Simulation summary

Formula & Space group & Case & Method & Remark & Result \\
\hline
amorphous mixed oxide of indium, gallium and zinc in the atomic proportions 3:1:1 & - & Ga atom (bonded to 4 O; 3.55 Å from the defect) at interstitial H (charge -1; as a hydroxyl; nearest metals In at 2.7 Å, In at 2.7 Å, In at 2.7 Å, In at 2.8 Å and Ga at 3.1 Å) & LAK on r2SCAN geometries & such values missed their lab check; a learned potential made the glass; metals trap two of the electrons, and in HSE06 such forms are almost never as stable as charge +1; includes a lasting rearrangement of the glass; the sign means little, as η is near 1 & ⁷¹Ga quadrupolar coupling constant C_Q 11.4 MHz \\
Si-O bond breaking by acid hydrolysis (H$_3$O⁺, aqueous) in the Si(OSiH$_3$)(OH)$_2$-OSiH$_3$ cluster model of SiO$_2$ & - & plus 4 explicit H2O, etchant conc. 1 M, proceeding associatively & PBE0-D3(BJ)/SMD//B3LYP-D4 & this method missed its lab check; the change with temperature is unreliable; probably too high, as the hydronium must stay beside the bond & log10 of the per-bond transition state theory rate in s⁻¹ at 80 °C in 1 M etchant -1.0; log10 of the per-bond transition state theory rate in s⁻¹ at 160 °C in 1 M etchant -0.2 \\
Ta(NH$_2$)Br$_5$(ads) → TaBr$_5$(ads) + NH$_2$(ads) on ε-TaN(10-11) (N termination) & - & - & RPBE//rev-vdW-DF2 & the path may rise further; only an estimate, as no saddle converged; a reactant or product has no intact minimum; further bonds break past the saddle & activation energy (E$_a$) relative to the adsorbed reactant state 0.62 eV \\
β-ZrF4(100) with one added ZrF4 unit & - & reaction Zr(acnac)2* + 2 F* → ZrF2(acnac)2(g) (acnac = 4-iminopent-2-en-2-olate) at the added Zr atom (originally bonded to 6 F), 1.54 nm² cell & ωB97M-V//r2SCAN+rVV10 & not checked against measurements & energy change on desorption of the etch product 3.32 eV \\
bilayer of GaSe-type GaInS2 (S-Ga-In-S from the bottom) on GaSe in AbbA BccB stacking & - & site order bottom to top, uppercase = anion, coherently strained layers & DFT (LDA) & not checked against measurements & valence band maximum with respect to the top-surface vacuum level -6.184 eV; conduction-band minimum (CBM) measured from the upper-surface vacuum level -4.755 eV \\
hydrogen interstitial defect in a-In-Ge-O, In/Ge = 5/1 & - & per-site values, averaged & DFT-r2SCAN & a learned potential made the glass; not checked against measurements; in r2SCAN it would probably ionise first at some sites & lowest saddle-point energy relative to the initial site for one H hop between metals, q = -1 0.78 eV \\
amorphous In-Zn oxide (In:Zn = 1:2) & - & O atom (bonded to 1 In and 3 Zn; 2.81 Å from the defect) at an O vacancy holding one H (charge +1; as H on metal; the missing O was bonded to 4 Zn; nearest metals Zn at 1.8 Å, Zn at 1.8 Å, Zn at 2.0 Å, Zn at 2.4 Å and Zn at 3.1 Å) & DFT-r2SCAN & such values missed their lab check; a learned potential made the glass & C_Q (e²qQ/h) of ¹⁷O 2.88 MHz; asymmetry parameter of the nuclear quadrupole interaction 0.55 \\
aqueous Si–N hydrolysis of the SiF$_3$-NHSiH$_3$ cluster model of SiN_x with water as the attacking species & - & associative pathway in pure water, 6 extra explicit H2O & LC-ωPBE-D3(BJ)/SMD//B3LYP-D4 & this method missed its lab check & G(reactant complex) − G(separated reactants) at 25 °C 26.8 kJ mol⁻¹; Gibbs free energy of the first intermediate (adduct) relative to the separated reactants at 25 °C -2.1 kJ mol⁻¹; Gibbs free energy of the second transition state (H transfer) relative to the separated reactants at 25 °C 0.8 kJ mol⁻¹; ΔG of the second intermediate vs. separated reactants (adduct, 25 °C) -19.9 kJ mol⁻¹; G$_{rel}$ of the product complex (25 °C, reference: infinitely separated reactants) -45.7 kJ mol⁻¹ \\
beta-Si$_3$N$_4$ & - & Al-on-Si substitution adjacent to an Al-on-Si substitution (Al$_{\mathrm{Si}}$–Al$_{\mathrm{Si}}$), Q = -1, S = 1/2, point group ~Cs & PBEsol on HSE06 geometries & - & sum of Al atomic spin populations 0.00 electrons; sum of N atomic spin populations 0.98 electrons; sum of Si atomic spin populations 0.01 electrons \\
copper adatom on osmium (0001) & - & - & transition-state theory on RPBE with r2SCAN+rVV10's prefactor & the same calculation in r2SCAN+rVV10 missed its lab check on barriers & site-to-site jump frequency per path along the easiest direction at 25 °C 1.3e+10 s⁻¹; site-to-site jump frequency per path along the easiest direction at 100 °C 3.7e+10 s⁻¹ \\
monoclinic HfO$_2$ & - & Sr-on-Hf substitution adjacent to an O vacancy (Sr$_{\mathrm{Hf}}$–V$_{\mathrm{O}}$), on O bonded to 3 Hf at 2.08 Å on average, magnetization 1 μB per cell at charge +1 and 0 μB per cell at charge 0 & DFT-r2SCAN & one charge is never the lowest (negative U); one charge would lose its carrier to a band; such values missed their lab check & energy of the effective phonon mode at charge +1, 1D configuration coordinate for the +1/0 transition 19 meV; relaxation energy in charge state 0, from the equilibrium geometry of charge state +1 1.03 eV; Huang–Rhys factor in charge state 0, starting from the geometry of charge state +1 28; energy of the effective phonon mode at charge 0, 1D configuration coordinate for the +1/0 transition 30 meV; full width at half maximum of the emission band at 0 K for electron capture at charge +1 0.59 eV \\
Cl-covered Si(111) & - & reaction GeH2(g) + Cl* → GeH2Cl* (insertion in a surface bond) at a surface Si atom, 1.15 nm² cell & HSE06-D3(BJ)//r2SCAN+rVV10 & its k-points omit Γ, so the gap may be too wide & calculated HOMO–LUMO gap of the thin slab before reaction (including surface states) 1.62 eV; vacuum-aligned highest occupied eigenvalue of the initial slab -6.28 eV; position of the initial slab's lowest empty electronic state relative to E$_{vac}$ -4.66 eV; calculated HOMO–LUMO gap of the thin slab with adsorbed reaction products (including surface states) 1.63 eV \\
alpha-Al$_2$O$_3$ & R-3c & Ca-on-Al substitution adjacent to H in an interstitial position (Ca$_{\mathrm{Al}}$–H$_{\mathrm{i}}$), charge +2, spin 1, about C1 symmetry, nucleus: O with 4 Al at 1.87 to 2.19 Å and 1 O at 2.15 Å, with the most spin & DFT-HSE06 & - & smallest-magnitude principal value of the ¹⁷O hyperfine tensor 14.7 MHz; intermediate-magnitude principal value of the ¹⁷O hyperfine tensor 14.8 MHz; largest-magnitude principal value of the ¹⁷O hyperfine tensor -115 MHz; core contribution to the ¹⁷O Fermi contact term 36.4 MHz \\
amorphous ternary oxide containing indium and gallium in a mole ratio of 1 to 5 & - & Ga atom (bonded to 4 O; to 5 O without the defect; 2.26 Å from the defect) at an O vacancy (charge 0; the missing O was bonded to 1 In and 2 Ga; nearest metals Ga at 1.5 Å, In at 1.8 Å, Ga at 2.3 Å, Ga at 3.2 Å and Ga at 3.4 Å) & DFT-r2SCAN & not checked against measurements; a learned potential made the glass; with the core hole its sign may differ & Ga 1s BE shift (initial state only) vs. mean Ga BE of the defect-free film 0.58 eV; initial-state gallium 1s core-electron binding energy minus that of the same atom without the defect 0.43 eV \\
zinc-blende GaSb & F-43m & interstitial Cu, charge +1, no free-carrier scattering & PBEsol (partly with r2SCAN force constants) + T-matrix and Boltzmann transport & the same calculation in r2SCAN missed its lab check on dopants that give free carriers; the defect's scattering is probably a little low; the host's gap nearly or wholly closes in this functional & defect concentration giving Δκ$_L$/κ$_L$,0 = −10% at room temperature 1.2e+19 cm^-3; defect concentration giving Δκ$_L$/κ$_L$,0 = −50% at room temperature 2.2e+20 cm^-3 \\
aqueous conversion of [CuF(H2O)5]²⁺ (octahedral, triplet) to [CuF(H2O)5]²⁺ (octahedral, singlet) & - & - & LC-ωPBE-D3(BJ)/SMD//B3LYP-D4 with no outer waters & not checked against measurements & standard Gibbs energy change at 25 °C 63.9 kJ mol⁻¹ \\